Simulation summary

formula	symmetry	system	method	remark	result
Y₂GaIn₂As	Amm2, No. 38	at p = 0.5 GPa	DFT-PBE	-	a-axis lattice constant 6.007 angstrom; cell length b 4.454 angstrom; c 10.44 angstrom; crystallographic density Dx 6.564 g/cm^3; average nearest-neighbor distance 2.961 angstrom; shortest As–neighbor distance in the first coordination shell 2.965 angstrom
MgZnGe2O6	R3	-	PET-OMAD-S (machine-learned potential)	-	V/N 9.9 Å3/atom
In₄Ga₂P₃As₃	Cm, No. 8	under biaxial strain of -1% in the (001) plane	DFT-PBEsol	-	theoretical Eg 0.25 eV
Nb₂Si₃C₅	R3m, No. 160	-	PET-OMat-S (machine-learned potential)	-	V/N 12.0 Å3/atom
HfZrTi2W8	P3m1	-2.4% biaxial strain in the (0001) plane	PET-MAD-S 1.6 (machine-learned potential)	-	V/N 17.2 Å3/atom
TaNbO₅	P2/m, No. 10	shear strain of +1.5% between the [001] and [010] directions	DFT-r2SCAN	-	harmonic mean of the directional hole effective masses 1.727 m0; total energy per atom referenced to zero strain 0.198 meV per atom; shear component of the stress tensor 0.645 GPa
AgTaO₃	R3̄c, No. 167	-	revTPSS	-	theoretical Eg 1.80 eV
TiCd	P4/nmm, No. 129	-	DFT-r2SCAN	-	near-Fermi-level density of states (DOS, window half-width ≈ 0.2 eV) 0.574 states/eV per atom; average vF 3.683 10⁵ m/s
PbHfO₂S	P4/mmm, No. 123	-	optB86b-vdW	-	V/N 17.3 Å3/atom
K₂CaNI	P4/mmm, No. 123	-	DFT-PBE	-	E_form -0.54 eV/atom
YSc₂InN₄	I4/mmm, No. 139	-	DFT-PBE	doubtful: it includes the strain energy of another functional's geometry	E_form -1.22 eV/atom
Hg6SeTe5	Cm	-	PBE+D3	doubtful: it includes the strain energy of another functional's geometry	E_form -0.09 eV/atom
ordered Al₀.₅In₀.₅P	P3m1, No. 156	-	DFT-PBEsol	-	crystallographic density Dx 4.002 g/cm^3; average nearest-neighbor distance 2.433 angstrom; a-axis lattice constant 3.889 angstrom; c 19.36 angstrom; average P-site bond length (first coordination sphere) 2.515 angstrom
Ta₂VMn	P2/m, No. 10	under biaxial strain of +1% in the (001) plane	DFT-PBE	-	near-Fermi-level density of states (DOS, window half-width ≈ 0.2 eV) 0.998 states/eV per atom; average vF 3.694 10⁵ m/s; total energy per atom referenced to zero strain 2.435 meV per atom; average in-plane stress (tensile positive) 2.797 GPa
MoFeP	Pnma	-	PET-OMAD-S (machine-learned potential)	-	V/N 11.8 Å3/atom
RuPd	P4/mmm, No. 123	in the MnPd lattice	DFT-PBE	-	theoretical Eg 0.00 eV